Computed values

Task: estimate the DFT (LDA) result for a Zn-for-Cr substitution in A15 Cr$_3$Ge (site fraction 1/24) (remark: doubtful: it includes the strain energy of another functional's geometry).
Answer: substitution energy 1.65 eV

Q: What does AM05 give for an Y-for-Pt substitution in MoPt2-type WPt$_2$ (site fraction 1/18)?
A: The density of states within about 0.4 eV of the Fermi level is 0.609 states/eV per atom.

Task: estimate the HSE06+D3 result for LiCdI3 (C2/m).
Answer: volume 38.0 Å³ per atom

Task: estimate the hybrid DFT (HSE06) result for monoclinic CsRbSrSn$_2$S$_4$ (#8).
Answer: energy of mixing from Cs2SrSn2S4 and Rb2SrSn2S4 in the C2/m structure 1.899 meV/atom

Q: What does r²SCAN+rVV10 give for an Au-for-Pd substitution (next to 1 In, 6 Pd and 7 Ti) in trigonal Ti$_2$Pd$_3$In (#164) (site fraction 1/18)?
A: The substitution energy is 0.34 eV.

Task: estimate the DFT-PBEsol result for Fe13Ir3 (P4/mmm).
Answer: density of states within about 0.4 eV of the Fermi level 0.858 states/eV per atom, spin polarisation near the Fermi level 8.17 %, shear modulus (Hill average) 100.2 GPa, Young's modulus (Hill average) 259.8 GPa, elastic constant C11 297.4 GPa and elastic constant C12 171.2 GPa

Task: estimate the DFT (r2SCAN) result for monoclinic SrCa$_4$O$_5$ (#12).
Answer: hole mass (harmonic mean over directions) 0.889 m_e

Q: What does r²SCAN+SOC give for a Sn-for-Bi substitution in hexagonal LiBaBi (#194) (site fraction 1/8) (remark: doubtful: it includes the strain energy of another functional's geometry)?
A: The substitution energy is 1.34 eV.